Computed values

1. HfZr₃Ir₄Ni₄ (space group Cm): DFT (r2SCAN) enthalpy of formation -0.68 eV/atom
2. Hf₂FeCu (space group P4/mmm): DFT (LDA) (remark: doubtful: it includes the strain energy of another functional's geometry) enthalpy of formation -0.27 eV/atom
3. Ti4N (space group Cmmm): PET-OMAD-S (machine-learned potential) enthalpy of formation -0.84 eV/atom
4. HfSnPtS₆ (space group P312), 2D sheet, 1-layer-thick film: hybrid DFT (HSE06) (remark: doubtful: it includes the strain energy of another functional's geometry) enthalpy of formation -0.83 eV/atom
5. ordered Hf₀.₅Zr₂.₅Ru₂ (space group P4/mmm): PET-OMAD-S (machine-learned potential) enthalpy of formation -0.50 eV/atom
6. scheelite-type CaMoO₄: vdW-DF2 (remark: doubtful: it includes the strain energy of another functional's geometry) enthalpy of formation -2.93 eV/atom; vs measured: formation enthalpy -372.3 kcal/mol (298 K)
7. SrCu2Se2 (space group P-3m1): rev-vdW-DF2 (remark: doubtful: it includes the strain energy of another functional's geometry) enthalpy of formation -0.81 eV/atom
8. ordered Sn₀.₄Ge₀.₂Si₀.₄ (space group C2/m): vdW-DF3-opt1 (remark: doubtful: it includes the strain energy of another functional's geometry) enthalpy of formation 0.10 eV/atom
9. RhCo₂ (space group P4/nmm): optPBE-vdW (remark: doubtful: it includes the strain energy of another functional's geometry) enthalpy of formation 0.08 eV/atom
10. YPt2Cu (space group I4/mmm): DFT (LDA) (remark: doubtful: it includes the strain energy of another functional's geometry) enthalpy of formation -0.73 eV/atom
11. Pb2Sn2S3Se (space group P4mm): DFT (r2SCAN) enthalpy of formation -0.54 eV/atom
12. BaIr₂GaSn (space group P4/nmm): r²SCAN+SOC (remark: doubtful: it includes the strain energy of another functional's geometry) enthalpy of formation -0.48 eV/atom
13. ScBi₂SbTe₆ (space group Pm): r²SCAN+D3(BJ) enthalpy of formation -0.52 eV/atom
14. TaNb₂W₂Mo (space group Cmmm): optPBE-vdW (remark: doubtful: it includes the strain energy of another functional's geometry) enthalpy of formation -0.07 eV/atom
15. Pt₂Ni₅Ga₂ (space group C2/m): DFT-PBEsol enthalpy of formation -0.29 eV/atom
16. Ba₂LiCuAs₂ (space group Amm2): DFT-PBEsol enthalpy of formation -0.73 eV/atom